Ge3Si5C4 [Pm, #6], -1.2% isotropic strain within the (100) plane / DFT-r2SCAN / unit-cell edge length a 4.920 Å / b-axis length 2.964 Å / unit-cell edge length c 11.05 Å / density ρ 4.192 g cm⁻³ / average distance from each atom to its closest neighbor 1.923 Å / minimum distance from Si to its nearest neighbors 1.831 Å
Sn2RbCsCl6 [P4/mmm, #123] / DFT-PBEsol / electron effective mass 0.13 mₑ
Pb2Zr2Ca [P4/nmm, #129] / MACE-MPA-0 (machine-learned potential) / G_VRH 16.98 GPa / Young's modulus (Voigt–Reuss–Hill average) 45.98 GPa / elastic constant C11 57.21 GPa / elastic constant C12 52.99 GPa / elastic constant C13 38.54 GPa / elastic constant C33 102.9 GPa
Ca2SrF6 [I4/mmm, #139] / DFT-PBE / unit-cell edge length a 3.973 Å / unit-cell edge length c 16.95 Å / density ρ 3.497 g cm⁻³ / average distance from each atom to its closest neighbor 2.420 Å / minimum distance from F to its nearest neighbors 2.409 Å / maximum distance from F to its first-shell neighbors 3.011 Å
Nb2AsP3 [Cm, #8] / LAK (remark: doubtful: it includes the strain energy of another functional's geometry) / ΔEf -0.6 eV/atom
YKS2 [R-3m, #166], uniaxial strain ε = -1.5% along [1-100] / DFT-PBE / low-frequency dielectric constant 12
PbTa2SiGe4 [P-42m, #111], -2% isotropic strain within the (001) plane / DFT-PBE / ε⊥ (normal to the (001) plane) 2.657 %
NbSnPb2O6 [P4/mmm, #123] / SevenNet-0 (machine-learned potential) / average volume per atom 14 Å³/atom
HfSi2 [Fm-3m] / optB88-vdW (remark: doubtful: it includes the strain energy of another functional's geometry) / ΔEf 0.3 eV/atom
NbBSi2 [R3m, #160], +3% isotropic strain within the (0001) plane / optB88-vdW / calculated band-gap energy 0.0 eV
GeSi5N8 [Pm, #6], -2.4% isotropic strain within the (100) plane / GFN1-xTB (tight binding) / strain energy per atom 14.20 meV atom⁻¹ / average in-plane stress (tensile positive) -8.348 GPa
AlB2-type yttrium diboride, uniaxial strain ε = -3% along [11-20] / PET-MAD-S 1.6 (machine-learned potential) / strain energy per atom 11.16 meV atom⁻¹ / uniaxial stress (+ tensile, − compressive) -9.938 GPa